Simulation summary

According to DFT (r2SCAN), the indium titanium selenide InTi$_2$Se$_4$ in Fd-3m, no. 227 has a G of 23 GPa and an E-modulus of 62 GPa.
According to DFT (r2SCAN), ThTcCo in Imma has a formation enthalpy of -0.11 eV/atom.
According to DFT (r2SCAN), the aluminum molybdenum nitride AlMo$_3$N$_5$ in C2/m, no. 12 has a crystallographic density D$_x$ of 6.99 g/cm^3, a cohesion energy of 5.71 eV/atom and a total DOS at the Fermi energy of 0.101 per eV per atom.
According to r2SCAN+U, NiIr2O5 in C2/c has a formation enthalpy of -0.93 eV/atom.
At the DFT (r2SCAN) level, MgAl$_2$SiC$_3$ in Pnma, no. 62 shows a net magnetic moment μ of 0.00 Bohr magnetons per atom.
At the DFT (r2SCAN) level, the lanthanum chromium boride La$_2$Cr$_2$B$_3$ in P6/mmm, no. 191 shows a V/N of 16.9 Å³/atom.
According to DFT (r2SCAN), Ni2CuC2 in P-3m1 has a crystallographic density D$_x$ of 6.29 g/cm^3, an E$_{compound}$ − E$_{competing}$ phases of 111 meV atom⁻¹, a cohesion energy of 5.57 eV/atom and a total DOS at the Fermi energy of 0.56 per eV per atom.
At the DFT (r2SCAN) level, Li$_2$Lu$_3$HfTa$_2$O$_{11}$N in P1, no. 1 shows a net magnetic moment μ of 0.00 Bohr magnetons per atom.